Computed values

Crystal & Space group & System & Theory & Remark & Result & experimental value \\
\hline
TaNb$_2$N$_3$ & Immm, orthorhombic & - & SCAN & - & density of states within about 0.2 eV of the Fermi level 0.421 states/eV per atom & - \\
SnReTe$_4$ & P$\bar{6}$m2, hexagonal & - & GGA-PBE & - & density of states within about 0.2 eV of the Fermi level 0.675 states/eV per atom & - \\
B2 MgAu & Pm$\bar{3}$m, cubic & - & r2SCAN+rVV10 & - & density of states within about 0.2 eV of the Fermi level 0.256 states/eV per atom; mean Fermi velocity 13.66 10⁵ m/s; shear modulus (Hill average) 34.98 GPa; Young's modulus (Hill average) 93.65 GPa; elastic constant C11 117.5 GPa; elastic constant C12 86.27 GPa & - \\
SbAgSn$_2$Al$_2$ & P$\bar{6}$m2, hexagonal & - & GGA-PBEsol & doubtful & density of states within about 0.2 eV of the Fermi level 0.346 states/eV per atom & - \\
Ag$_2$Cu$_2$Al & Immm, orthorhombic & -2.4% biaxial strain in the (100) plane & r2SCAN meta-GGA & - & density of states within about 0.2 eV of the Fermi level 0.263 states/eV per atom; energy relative to the unstrained cell 8.230 meV/atom; mean in-plane stress, positive in tension -3.647 GPa & - \\
SiSn & Cm & -1% uniaxial strain along [010] & GGA-PBE & - & density of states within about 0.2 eV of the Fermi level 0.065 states/eV per atom & - \\
InGe & P6$_3$/mmc, hexagonal & - & rev-vdW-DF2 & - & density of states within about 0.2 eV of the Fermi level 0.472 states/eV per atom & - \\
MnFe$_2$Pt & Pmm2, orthorhombic & +3% uniaxial strain along [010] & DFT-LDA & - & density of states within about 0.2 eV of the Fermi level 0.883 states/eV per atom; spin polarisation near the Fermi level -14.48 %; largest spin moment on one atom 3.269 μB & - \\
Zn$_2$Al$_3$ & C2/m, monoclinic & +2% biaxial strain in the (100) plane, other dimensions held & GGA-PBEsol & - & density of states within about 0.2 eV of the Fermi level 0.359 states/eV per atom; energy relative to the unstrained cell 6.252 meV/atom; mean in-plane stress, positive in tension 3.348 GPa & - \\
Ba$_2$BiTaO$_6$ & P4/mmm, tetragonal & - & GGA-PBEsol & - & density of states within about 0.2 eV of the Fermi level 0.097 states/eV per atom & - \\
AgCuAu2Sn2 & Immm & +1.5% uniaxial strain along [001], other dimensions held & GGA-PBE & - & density of states within about 0.2 eV of the Fermi level 0.365 states/eV per atom & - \\
purple plague (AuAl2) & Fm-3m & - & GGA-PBE & - & density of states within about 0.2 eV of the Fermi level 0.306 states/eV per atom; mean Fermi velocity 10.88 10⁵ m/s; shear modulus (Hill average) 38.29 GPa; Young's modulus (Hill average) 102.4 GPa; elastic constant C11 139.9 GPa; elastic constant C12 87.62 GPa & - \\
VNbO$_4$ & Cmmm, orthorhombic & - & DFT-LDA & - & density of states within about 0.2 eV of the Fermi level 0.606 states/eV per atom; spin polarisation near the Fermi level 78.56 %; largest spin moment on one atom 1.166 μB & - \\
Ti$_2$AlN MAX phase & - & +1% biaxial strain in the (10-10) plane, other dimensions held & DFT-LDA & - & density of states within about 0.2 eV of the Fermi level 0.469 states/eV per atom & - \\
WNbAl6 & C2/m & - & DFT-LDA & - & density of states within about 0.2 eV of the Fermi level 0.419 states/eV per atom & - \\
Cu$_2$Cd$_2$N & P4/mmm, tetragonal & - & LAK & - & density of states within about 0.2 eV of the Fermi level 0.374 states/eV per atom & - \\
KLaTiNbO6 & F-43m & at 2.5 GPa & optB88-vdW & - & density of states within about 0.2 eV of the Fermi level 0.203 states/eV per atom & - \\
Li$_2$VNiS$_4$ & C2/m, monoclinic & - & GGA-PBEsol & - & density of states within about 0.2 eV of the Fermi level 0.558 states/eV per atom; spin polarisation near the Fermi level 31.00 %; largest spin moment on one atom 1.116 μB & - \\
OsAgS$_3$ & R3c, rhombohedral & - & LDA (VWN) & - & density of states within about 0.2 eV of the Fermi level 0.687 states/eV per atom & - \\
TiZrC2 & R-3m & - & GGA-PBEsol & - & density of states within about 0.2 eV of the Fermi level 0.155 states/eV per atom & - \\
AuInTeSe & R3m, rhombohedral & on the lattice of AuBiTeSe & LAK & - & density of states within about 0.2 eV of the Fermi level 0.491 states/eV per atom; mean Fermi velocity 5.041 10⁵ m/s & - \\
Ta$_2$W$_2$C$_3$N & Fmm2, orthorhombic & -4.5% biaxial strain in the (001) plane & rSCAN & - & density of states within about 0.2 eV of the Fermi level 0.327 states/eV per atom & - \\
CoNi$_3$ & R$\bar{3}$m, rhombohedral & -1.5% uniaxial strain along [0001] & DFT-LDA & - & density of states within about 0.2 eV of the Fermi level 1.281 states/eV per atom; mean Fermi velocity 2.794 10⁵ m/s; spin polarisation near the Fermi level -72.42 %; largest spin moment on one atom 1.563 μB & unstrained CoNi3 (Fm-3m): ordered moment 1.9 μB (for Co, neutron diffraction) \\
WReS$_2$Te$_2$ & P$\bar{6}$m2, hexagonal & at 1 GPa & r2SCAN+rVV10 & - & density of states within about 0.2 eV of the Fermi level 0.302 states/eV per atom & - \\